## gas-phase reaction ScCp2(CF3) → ScCp2 + CF3
r2SCAN-D4//PBE0-D3(BJ) results
remark: not checked against measurements
bond dissociation enthalpy at 298 K: 312.9 kJ mol⁻¹